DFT results

NiAl (space group Pm-3m), random substitution of aluminum by tantalum, defect concentration 24% on the Al sublattice, 11.8 per 100 sites overall, FM starting configuration; r2SCAN on PBEsol geometries (remark: this functional tends to overestimate metals' moments); g(E_F), electronic density of states per atom at the Fermi level 0.51 states/(eV atom)
4H-SiC(0001) terminated by one H per top-layer Si atom, after adsorption of 6.1 HF nm⁻², reaction HF(g) → HF(surface, split or whole), 0.98 nm² slab cell; HSE06//r2SCAN+rVV10 (remark: r2SCAN+rVV10 missed its lab check on metals; a rebuilt layer, which a real surface needn't reach; on the hexagonally stacked one of this polytype's two terraces); mean energy of reaction for building up this coverage from zero -0.90 eV; mean reaction energy between 4.1 nm⁻² and this coverage -0.94 eV
water attack on Ge(GeH3)(SiH3)2–H (molecular model of SiGe) with Ge–H bond scission in the aqueous phase, direct pathway with no adduct intermediate, in pure water, 3 extra water molecules treated explicitly; ωB97M-V/SMD//B3LYP-D4 (remark: this method missed its lab check; ωB97M-V's barriers for Ge and SiGe are far above those from measured etch rates); gas-phase electronic component of the free-energy barrier at 25 °C 237.5 kJ mol⁻¹; continuum solvation contribution to the Gibbs energy of activation at 25 °C -75.1 kJ mol⁻¹; contribution of the zero-point energy change to the free energy of activation at 25 °C -10.9 kJ mol⁻¹; thermal enthalpy term in the activation free energy at 25 °C 1.9 kJ mol⁻¹; −TΔS contribution to ΔG‡ at 25 °C 40.5 kJ mol⁻¹
diamond cubic Si (space group Fd-3m), N on Si's site next to Se on Si's site, in its lowest form at each charge; HSE06 hybrid DFT; formation energy change ΔE_form at the VBM for defect charge +1 and a -1.5% hydrostatic change in cell volume -156 meV; formation energy change ΔE_form at the VBM for defect charge +1 and a +1.5% hydrostatic change in cell volume 147 meV; formation energy shift for q = +1 at E_F = E_V under -2% in-plane biaxial strain on (001), energetically preferred orientation -195 meV; formation energy shift for q = +1 at E_F = E_V under +2% in-plane biaxial strain on (001), energetically preferred orientation 390 meV; ΔE_form (-1% strain, uniaxial stress ∥ [110], q = +1, E_F at VBM, most stable orientation) -74 meV; ΔE_form (+1% strain, uniaxial stress ∥ [110], q = +1, E_F at VBM, most stable orientation) 9 meV
bare Al(111), ordered monolayer of the phosphonic acid C12H27O3P (R-PO(OH)2 → RPO3* + H2, R = dodecyl), 4.84 molecules per nm², 1 per cell; rev-vdW-DF2 (remark: this kind of calculation missed its lab check; the molecules pull a cation off the surface, and may etch it); coating thickness t (highest atom of the surface before coating to highest atom of the monolayer, H ignored) 16.5 Å
amorphous InGaZnO_x (In/Ga/Zn molar ratio 1/1/2), Ga atom (neighbours O at 1.84, 1.85 and 1.88 Å; H at 1.52 Å; nearest metal In at 2.94 Å; 1.52 Å from the defect) at an O vacancy with one H 3.7 Å away (charge -1; as H on metal; the missing O was bonded to 2 Ga and 1 Zn; the metals nearest to the vacant site are Zn at 1.4 Å, In at 1.9 Å, Zn at 2.3 Å, Ga at 3.0 Å and Zn at 3.3 Å); LAK on r2SCAN geometries (remark: such values missed their lab check; a learned potential made the glass; metals trap two of the electrons, and in HSE06 such forms are almost never as stable as charge +1); ⁷¹Ga quadrupole coupling constant (C_Q) -29.3 MHz; electric-field-gradient (EFG) asymmetry η 0.77
reaction Si2Cl6* → 2 SiCl3* on Ni-terminated δ-Ni2Si(100) (axes b < a < c) precovered with 1.9 PF3 per nm², slab cell with a surface area of 1.05 nm²; harmonic transition-state theory on RPBE//rev-vdW-DF2 (remark: close to its periodic image, so may depend on the cell's size; only an estimate, as no saddle converged); common logarithm of the rate constant of the back reaction in s⁻¹ per site, at 300 °C and unit coverages -16.3
Cu(111) (clean surface), C atom (bonded to H and 2 C, and to Cu of the surface; one of 2 alike) of intact adsorbed ScCp3, areal coverage of 1.14 per square nanometer; RPBE ΔSCF on r2SCAN+rVV10 geometries (remark: not checked against measurements; partly dissociated, with a bond stretched by over 18%); core-level C 1s binding-energy shift (relative to C bonded to H, 2 C and Sc in gaseous ScCp3, after adding the adsorbate-free surface's work function) -0.69 eV
As• site back-bonded to two Ga and one As, near the interface of Al2O3 grown on As-terminated GaAs(001), 1.6 Å into the GaAs from interface 2, the lower As-terminated (001) face of GaAs against Al2O3, total charge 0, reaction: As-H + H2O → As-OH + H2; r2SCAN + transition-state theory with a kT/h prefactor (remark: one path at one site in one model; a route with other bond changes is lower; an end point may not be fully relaxed; more than one step, with one saddle converged; a lower spin state wasn't relaxed; not checked against measurements); zero-point-corrected log10 of the reverse reaction rate in s⁻¹ at 125 °C -11.8; zero-point-corrected log10 of the reverse reaction rate in s⁻¹ at 400 °C -1.4
gas-phase dissociative ionization e⁻ + CoCp(thf) → CoCp + THF⁺ + 2 e⁻, thf: tetrahydrofuran; r2SCAN-D4//ωB97X-D3(BJ) (remark: not checked against measurements); thermochemical threshold E_th(0 K) 10.14 eV
gas-phase dissociation ScCl2(NEt2) → ScCl2 + NEt2; B2GP-PLYP-D3(BJ)//ωB97X-D3(BJ) (remark: not checked against measurements); D_0 4.14 eV
decomposition of chemisorbed or physisorbed CH3CH2CH2C to surface-bound CH3CH2CHC and H on Co/Si-terminated CoSi2(110); harmonic transition-state theory on rev-vdW-DF2 (remark: this method missed its lab check on barriers); 200 °C forward rate constant, log10(k/s⁻¹) 4.9; 300 °C forward rate constant, log10(k/s⁻¹) 6.2; 400 °C forward rate constant, log10(k/s⁻¹) 7.2; common logarithm of the rate constant of the back reaction in s⁻¹ per site, at 300 °C and unit coverages 8.5
reaction chd* → cyclo[CH2CHCHCHCHCH]* + H* on Ru(0001) precovered with 1.9 (Cp) per nm², 1.59 nm² cell, chd: 1,3-cyclohexadiene; rev-vdW-DF2 (remark: this method missed its lab check on clean surfaces' barriers; the clean surface's cell may differ in width); E_TS(covered) − E_TS(clean), both relative to the gas phase 0.51 eV
V_OH defect (one H inside an O vacancy) in a-In-Ga-Sn-O with In:Ga:Sn = 4:1:1; DD-PBE0 (remark: a learned potential made the glass; not checked against measurements; leaves out levels buried in the valence band; some of its traps are shallow in r2SCAN, and may ionise in a larger cell); standard deviation across sites of the occupied Kohn–Sham defect state energy, in the -1 charge state 0.33 eV
sinoite (Si2N2O), Bi dopant on a Si site (BiSi), total magnetization (μB): 1 for q = 0, 0 for q = -1; r2SCAN meta-GGA (remark: such barriers missed their lab check, and real ones can be far lower); classical hole capture barrier at charge -1 from the configuration coordinate diagram 0.39 eV; Marcus barrier for hole capture in charge state -1 0.19 eV
O adatom on Ag(100); RPBE (remark: not checked against measurements); adsorption energy relative to the free atom (negative = bound) -3.347 eV
a-Si:H with 10 at.% H (H12Si108 model), reaction Si-H + NH3 → Si-NH2 + H2 of one molecule with one Si-H bond, at one representative 1.5 Å bond, attacked Si with bond lengths Si–H 1.50 Å and Si–Si 2.33, 2.35 and 2.48 Å, leaving H bonded to 1 Si; PBE0-D3(BJ) on r2SCAN+rVV10 geometries (remark: not checked against measurements; a learned potential made the glass; other bonds change too; some cells of the glass have a lower form; the molecule is no longer intact at the start); pre-reactive complex energy relative to the separated reactants (free molecule and empty glass) 0.45 eV
amorphous InGaZnO_x (In/Ga/Zn molar ratio 2/3/1), O atom (bonded to 2 In and 1 Ga at 1.80 to 2.14 Å), melt-quench model no. 6, without defects; r2SCAN with semicore states (remark: such values missed their lab check; a learned potential made the glass); ¹⁷O quadrupolar coupling constant C_Q 4.91 MHz
YF3(010), reaction YI2* + F* + SiI4(g) → YI3* + SiFI3(g) at a top Y atom (originally bonded to 8 F), 1.66 nm² cell; rev-vdW-DF2//r2SCAN+rVV10 (remark: not checked against measurements); ligand uptake energy (negative = exothermic) -0.17 eV
bare In0.5Ga0.5As(110), recoil ejection of As from the surface, kick 25° from the outward normal at a random open azimuth to the As atom, which has 2 As-In and 1 As-Ga bonds to the surface and is outermost, 1.46 nm² cell at 0 K; r2SCAN molecular dynamics (remark: not checked against measurements); min. recoil energy required for ejection 7.56 eV; minimum recoil energy for ejection over the removal energy at frozen geometry 1.45
amorphous HfOF2, ligand transfer F* + Sn(acac)2 → acac* + SnF(acac), which hands acac to a top Hf atom (originally bonded to 6 F), 1.39 nm² cell; RPBE//r2SCAN+rVV10 (remark: r2SCAN+rVV10 missed its lab check on barriers; a lower path may exist; one site of one small amorphous model); barrier height measured from the adsorbed state 0.15 eV; energy of the TS referenced to the separated reactants 0.41 eV; reverse barrier height referenced to the adsorbed products 0.57 eV
a-Ga-Zn-O (cation ratio Ga:Zn = 5:1), O atom (bonded to 3 Ga; to 2 Ga and 1 Zn without the defect; 2.59 Å from the defect) at interstitial H (charge -1; as H on metal; nearest metals Ga at 1.6 Å, Zn at 2.0 Å, Ga at 3.1 Å, Zn at 3.1 Å and Zn at 3.2 Å); LAK on r2SCAN geometries (remark: such values missed their lab check; a learned potential made the glass; usually not the lowest form at this charge; includes a lasting rearrangement of the glass); ¹⁷O quadrupolar coupling constant C_Q 3.48 MHz
hydroxylated (110) face of rutile SnO2 with 4.7 terminal OH and 4.7 bridging OH per nm², reaction O-Sn(NMe2)3* + O3 → O-Sn(NMe2)2(NMeCH2-OOOH)* (oxidant's insertion; following O-H* + Sn(NMe2)4 → O-Sn(NMe2)3* + HNMe2; the grafted Sn is bonded to one O and one OH of the surface), in-plane supercell area 1.29 nm²; rev-vdW-DF2//r2SCAN+rVV10 (remark: not checked against measurements; an electron probably moves on adsorption; its electronic state is in doubt; sensitive to the slab's thickness; the starting surface has a lower form; the surface has already gained unpaired spins); adsorption energy before reaction, E(adsorbed) − E(separated) -0.81 eV
TiAl3 (space group I4/mmm), iodine trapped by the aluminum vacancy, most favorable of the nonequivalent Al sites, I surrounded by 4 Ti and 8 Al atoms; RPBE on rescaled r2SCAN geometries (remark: not checked against measurements; the lowest interstitial has a host atom off its site, which may take a high barrier to reach; a lower, broken-up form of the interstitial isn't counted; includes the vacancy's move to another kind of site); ZPE-uncorrected E_bind(I_i–vacancy) with attraction taken as positive 5.01 eV; energy released when the vacancy captures an interstitial I atom (positive if exothermic, with r²SCAN zero-point correction) 5.01 eV
a-Ga-Zn-O (cation ratio Ga:Zn = 1:5), O atom (bonded to 4 Zn; 2.98 Å from the defect) at an O vacancy (charge 0; the missing O was bonded to 4 Zn; nearest metals Zn at 1.5 Å, Zn at 1.5 Å, Zn at 1.9 Å, Zn at 2.4 Å and Zn at 3.4 Å); r2SCAN meta-GGA (remark: not checked against measurements; a learned potential made the glass; with the core hole its sign may differ); O 1s binding energy shift without final-state effects, relative to the O average in the defect-free film -0.15 eV; O 1s binding energy shift in the initial-state approximation, relative to the same atom without the defect 0.11 eV
polar orthorhombic (Pca21) ZrO2 with La on 6.25% of the cation sites and compensating vacancies on 1.56% of the O sites, (001) epitaxial film, biaxial strain of +1%, alloy modelled by one Zr30La2O63 SQS, spatially uniform switching where the spacer layers turn polar and the polar layers turn into spacers; HSE06 on r2SCAN+rVV10 geometries (remark: not checked against measurements); polarization switching barrier 26.2 meV per formula unit
aqueous oxidation of the Si-H bond of SiH(NH2)2-H (a cluster model of hydrogen-rich nitride or polysilazane) by HO2⁻, extra explicit H2O: 3, etchant: 1 mol/L, path: alternative to lowest found, mechanism: multistep oxidation; r2SCAN-D4/SMD//B3LYP-D4 (remark: this method missed its lab check); effective activation Gibbs energy at 25 °C (maximum rise above the lowest preceding minimum, reactants included) 41.8 kJ mol⁻¹
[Hf(C7H3NO4)(OH)2(H2O)2] in aqueous solution, pentagonal bipyramidal, singlet, ligand bound by 2 carboxyl O and 1 ring N; ligand, in any protonation state: dipicolinate; B3LYP-D4/C-PCM with no outer waters; highest normal-mode frequency (harmonic) 3840 cm⁻¹
the aqueous cleavage of the Ge-Si bond of GeH(OH)2-SiH3 (a cluster model of SiGe) by NH2O⁻, 3 further explicit waters, etchant at 1 mol/L, associative path; ωB97M-V/SMD//B3LYP-D4 (remark: this method missed its lab check); G(product complex) − G(separated reactants) at 25 °C -22.6 kJ mol⁻¹
α-cristobalite SiO2(101) surface with 4.9 single silanol groups per nm², band of the Ga-O stretch of O bonded to Ga and Hf (mixed with the bend of OH bonded to Hf; the lower in wavenumber of 2 such; 2 modes per cell) at the reacting site after the step Hf-O-H* + GaMe3 → Hf-O-GaMe2* + CH4 (earlier: HfCl4 binds at O-H and loses Cl as HCl, then H2O replaces the grafted group's Cl with OH, releasing HCl (three times)), 1.6 nm² per periodic cell; r2SCAN+rVV10 (remark: not checked against measurements; the product may have lower forms; less sure, as it couples to atoms that were held); IR band intensity per simulation cell (electric field along the surface normal) 79 km/mol
Si–H bond cleavage in SiH(OH)2-H by F⁻ in aqueous solution, extra explicit waters: 3, etchant: 1 M, mechanism: associative; r2SCAN-D4/SMD//B3LYP-D4 (remark: this method missed its lab check; in ωB97M-V/SMD it lies below a neighboring minimum, so is no barrier from that side); G(TS3, H transfer) − G(isolated reactants) at 25 °C 25.3 kJ mol⁻¹
Re on Mo's site beside O on Te's site in free-standing monolayer 2H-MoTe2; r2SCAN+rVV10 (remark: a lower bound, as the guest's own compounds aren't counted; not checked against measurements); energy to form the neutral defect at the Mo-rich limit, taking Re from its hcp phase and O from gaseous O2 -0.63 eV; energy to form the neutral defect at the Te-rich limit, taking Re from its hcp phase and O from gaseous O2 -0.96 eV